Simulation summary

ordered Rb0.5K0.5Cl [R-3m], (11-20) face, slab thickness = 11.3 Å by DFT (PBEsol) → average nearest-neighbor distance 3.092 Å, extent of the slab's atomic coordinates along the surface normal 8.998 Å, shortest interatomic distance 3.013 Å
Al2CuMg, slab cut parallel to the (001) plane, about 11 Å thick, with thallium in place of the outermost aluminum by DFT (PBEsol) → average nearest-neighbor distance 2.598 Å, geometric thickness (center to center of the outermost atoms) 10.84 Å, nearest-neighbor distance between a substituted site and the rest of the film 2.862 Å
gallium(III) phosphide (GaP), (110) face, slab thickness = 3.9 Å by DFT (PBEsol) → average nearest-neighbor distance 2.282 Å, extent of the slab's atomic coordinates along the surface normal 2.333 Å, shortest interatomic distance 2.282 Å
cadmium metaarsenate (CdAs2O6) [P-31m], (11-20) face, slab thickness = 7.3 Å by DFT (PBEsol) → average nearest-neighbor distance 1.837 Å, extent of the slab's atomic coordinates along the surface normal 6.825 Å, shortest interatomic distance 1.681 Å
ZrN [P63/mmc], (10-10) surface, 5.5 Å film by DFT (PBEsol) → average nearest-neighbor distance 2.185 Å, extent of the slab's atomic coordinates along the surface normal 4.044 Å, shortest interatomic distance 2.165 Å
ordered Zr0.5Ti0.5N [P4/mmm], (110) face, slab thickness = 6.7 Å by DFT (PBE) → average nearest-neighbor distance 2.152 Å, extent of the slab's atomic coordinates along the surface normal 4.638 Å, shortest interatomic distance 2.010 Å
Mg3ZnO4 [P3m1], (11-20) surface, 6.4 Å film by DFT-LDA → average nearest-neighbor distance 1.895 Å, extent of the slab's atomic coordinates along the surface normal 4.816 Å, shortest interatomic distance 1.844 Å
AuCoIn4 [R-3m], (11-20) face, slab thickness = 9.1 Å by DFT (PBE) → average nearest-neighbor distance 2.654 Å, extent of the slab's atomic coordinates along the surface normal 7.110 Å, shortest interatomic distance 2.599 Å
lithium aluminum disulfide (LiAlS2) [P3m1], (11-20) face, slab thickness = 11.3 Å by DFT (PBEsol) → average nearest-neighbor distance 2.234 Å, extent of the slab's atomic coordinates along the surface normal 10.50 Å, shortest interatomic distance 2.109 Å
PSnSr [P4/nmm], (100) face, slab thickness = 8.6 Å by DFT (PBEsol) → average nearest-neighbor distance 2.623 Å, extent of the slab's atomic coordinates along the surface normal 6.435 Å, shortest interatomic distance 2.396 Å
tetragonal WO3 [P4/ncc], (100) surface, 5.2 Å film by r2SCAN meta-GGA → average nearest-neighbor distance 1.754 Å, extent of the slab's atomic coordinates along the surface normal 4.843 Å, shortest interatomic distance 1.695 Å
CuMgS2 [C2/m], (100) surface, 13.3 Å film by DFT (PBEsol) → average nearest-neighbor distance 2.359 Å, extent of the slab's atomic coordinates along the surface normal 11.93 Å, shortest interatomic distance 2.297 Å
Mo3SSe4Te [Cm], ultrathin sheet, N = 2 layers by PBE+D3(BJ) → average nearest-neighbor distance 2.504 Å, geometric thickness (center to center of the outermost atoms) 10.03 Å, average interlayer spacing 6.438 Å
Nb [Im-3m], (110) surface, 9.2 Å film by DFT-LDA → average nearest-neighbor distance 2.713 Å, extent of the slab's atomic coordinates along the surface normal 6.679 Å, shortest interatomic distance 2.713 Å
Al2NP [R3m], (11-20) face, slab thickness = 5.2 Å by DFT (PBE) → average nearest-neighbor distance 1.979 Å, extent of the slab's atomic coordinates along the surface normal 4.339 Å, shortest interatomic distance 1.818 Å
TaTiW2 [Cmm2], (010) face, slab thickness = 6.8 Å by DFT-LDA → average nearest-neighbor distance 2.682 Å, extent of the slab's atomic coordinates along the surface normal 4.580 Å, shortest interatomic distance 2.667 Å